- alpha-Sn (Fd-3m, cubic), substitutional Nb atom, 6.25% Nb doping: PBEsol+DMFT largest lasting moment of a d shell in the paramagnet 1.272 μB, largest instantaneous moment of a d shell 2.157 μB
- HfMn4In (F-43m, cubic), substitutional Ti on the Hf site, 1 in every 4 substituted: PBEsol+DMFT largest lasting moment of a d shell in the paramagnet 2.909 μB, largest instantaneous moment of a d shell 3.275 μB
- orthorhombic Ti3Sn, (010) facet, 5.2 Å slab: PBEsol+DMFT largest lasting moment of a d shell in the paramagnet 0.736 μB, largest instantaneous moment of a d shell 1.808 μB, mass enhancement of the quasiparticles 1.522
- Co3Al4 (R-3m, rhombohedral), (10-11) facet, 6.8 Å slab: PBEsol+DMFT largest lasting moment of a d shell in the paramagnet 0.739 μB, largest instantaneous moment of a d shell 1.463 μB, mass enhancement of the quasiparticles 2.014
- Ca2Ni3P4 (P-4m2, tetragonal), substitutional Pt on the Ni site (site 1 of 3), 1 in every 12 substituted: PBEsol+DMFT largest lasting moment of a d shell in the paramagnet 0.072 μB, largest instantaneous moment of a d shell 0.979 μB
- Ti4CrAlC2 (P-6m2, hexagonal), substitutional Mg on the Ti site (site 1 of 2), 6.25% Mg doping: PBEsol+DMFT largest lasting moment of a d shell in the paramagnet 3.850 μB, largest instantaneous moment of a d shell 4.043 μB
- NiCu4Ag2Zn (P4/mmm): PBEsol+DMFT largest lasting moment of a d shell in the paramagnet 0.199 μB, largest instantaneous moment of a d shell 0.975 μB, mass enhancement of the quasiparticles 1.425
- Mg2Ti3AlS8 (R-3m, rhombohedral): PBEsol+DMFT largest lasting moment of a d shell in the paramagnet 0.644 μB, largest instantaneous moment of a d shell 1.534 μB